Simulation summary

Crystal  System  Theory  Remark  LDOS at EF (cation plane 1) [per eV per cation]  LDOS at EF (cation plane 2) [per eV per cation]  LDOS at EF (cation plane 3) [per eV per cation]  LDOS at EF (cation plane 4) [per eV per cation]  LDOS at EF (cation plane 5) [per eV per cation]  LDOS at EF (cation plane 6) [per eV per cation]
short-circuited Cr(111)/ZrO2(111)/Cr(111) capacitor with the film in the ferroelectric Pca2_1 phase  6 cation monolayers, strained bcc Cr fitted to the film, sharp single-domain model, polarization zero in cubic fluorite, layer 1 at the interface polarization points away from  r²SCAN+rVV10  not checked against measurements; the electrode is strained by up to 6.5%; an electrode reconstructed  0.078  0.0049  0.00028  0.00039  0.0059  0.12
a shorted capacitor of polar (Pca21) Hf0.5Zr0.5O2 (001) between W(110) electrodes  8 cation planes thick, ordered alloy, bcc W strained to fit the film, abrupt single-domain model, polarization counted from cubic fluorite, with V in place of all the outermost cations and 1/2 O added for each outermost cation at its top interface, polarized away from the top interface, planes counted from the interface that the polarization points away from  r²SCAN+rVV10  not checked against measurements  2.4  0.082  0.0033  0.00025  6.4e-05  0.00058